Within G0W0@r2SCAN + r2SCAN relaxation energies, Bᵢ in triclinic ordered Hf₀.₅Zr₀.₅O₂ (space group P1̄) (ordered alloy) (remark: a lower state may be missing; a charge may not be stable; the host's gap may be too narrow; not converged with the cell's size; not checked against measurements) is found to have a (+/0) charge transition level above the VBM of 5.04 eV and a (0/-) charge transition level above the VBM of 4.84 eV.